crystal; space group; case; functional; remark; result
Si2H6/W(110) adsorption system; -; -; rev-vdW-DF2; an adsorbate has partly split; "vibrational zero-point energy change accompanying adsorption -0.06 eV; net atoms-in-molecules (AIM) charge of the adsorbate -1.01 e; adsorption-induced work function shift Δφ for a surface area of 1.14 nm² per adsorbate -0.34 eV; maximum harmonic vibrational wavenumber of the adsorbate 2151 1/cm"
3C-SiC; F-43m, no. 216; Ge(Si) defect, charge-neutral; r2SCAN meta-GGA; -; "shortest Ge–C distance around Ge (×4) 1.96 Å; Ge–C bond-stretching stiffness for each of the 4 C atoms closest to Ge 10.6 eV/Å²"
clean (0001) surface of ruthenium; -; "dicarbonyl(cyclopentadienyl)cobalt adsorbed on a full inhibitor layer of butanethiol (bound by BuSH → C4H9S* + ½ H2; 5.7 per nm²), less one molecule per cell,, 1.57 nm² periodic slab, gas held at 10 Pa"; transition-state theory on rev-vdW-DF2//r2SCAN+rVV10; "not checked against measurements; it binds more strongly between the inhibitors; rates may be too high at low temperature; with estimated vibrations"; log10(equilibrium coverage) of the molecularly adsorbed species at 250 °C, as a fraction of sites and with reactions neglected -10.0
the gas-phase dissociative electron attachment e⁻ + MoCp(OH)2 → Mo(OH)2⁻ + Cp; -; -; r2SCAN-D4//ωB97X-D3(BJ); "not checked against measurements; a ground state's spin is unsure"; thermodynamic threshold (T = 0 K) 2.79 eV
antiparallel bilayer PtS2 with AbC AcB stacking; -; P⊥ = 1 GPa, sites bottom → top, anions uppercase; rev-vdW-DF2 with spin-orbit coupling; not checked against measurements; "valence band maximum with respect to the top-side vacuum level, at 0.25 of the Γ→K distance -5.864 eV; layer-projected weight of the valence band maximum (VBM) on layer 1 from the bottom 56 %; layer-projected weight of the valence band maximum (VBM) on layer 2 from the bottom 44 %; CBM energy vs. the upper vacuum level (at 0.50 of Γ→M) -4.898 eV; projected weight of the lowest-energy conduction band state on layer 1 from the bottom 37 %; projected weight of the lowest-energy conduction band state on layer 2 from the bottom 63 %"
low-density a-InGaZnO4 (ρ = 4.75 g/cm³); -; "O atom (bonded to 3 In and 1 Zn; 3.98 Å from the defect) at an O vacancy holding two H (charge +2; as one H on metal and a hydroxyl; the missing O was bonded to 2 In and 1 Ga; nearest metals Ga at 1.7 Å, In at 2.0 Å, In at 2.4 Å, Ga at 3.3 Å and Zn at 3.8 Å)"; r2SCAN meta-GGA; "not checked against measurements; a learned potential made the glass; without the cell's charged background, about 0.2 eV higher per unit of positive charge; with the core hole its sign may differ"; "initial-state O 1s core-level binding energy shift relative to the O average in the defect-free film 0.28 eV; initial-state O 1s core-level binding energy shift relative to the same atom in the defect-free structure 0.28 eV"
cleavage of adsorbed SiH2Br into adsorbed SiH2 and one Br adatom on the Si-terminated (021) face of TiSi2 in the C49 structure (lattice constants ordered a < c < b); -; -; harmonic transition-state theory on r2SCAN+rVV10//rev-vdW-DF2; the same calculation in rev-vdW-DF2 missed its lab check on barriers; "200 °C forward rate constant, log10(k/s⁻¹) 6.2; 300 °C forward rate constant, log10(k/s⁻¹) 7.3; 400 °C forward rate constant, log10(k/s⁻¹) 8.1; log10 of the backward rate constant in site⁻¹ s⁻¹ at 300 °C and unit coverages 2.7"
CaAg intermetallic; Cmcm, no. 63; r2SCAN-optimized geometry with lattice parameters a < c < b; DFT (PBEsol); -; "ballistic conductance per unit area across the (001) plane 0.631 ×10¹⁵ S/m²; ballistic conductance per unit area across the (100) plane 0.419 ×10¹⁵ S/m²; ballistic conductance per unit area across the (010) plane 0.479 ×10¹⁵ S/m²; ballistic conductance per unit area across the (110) plane 0.437 ×10¹⁵ S/m²; ballistic conductance per unit area across the (101) plane 0.579 ×10¹⁵ S/m²; ballistic conductance per unit area across the (011) plane 0.621 ×10¹⁵ S/m²"